With r2SCAN, we obtain for orthorhombic Dy₂Ir₃Ga₉ [Cmcm, No. 63] a volume of 16.4 Å³ per atom.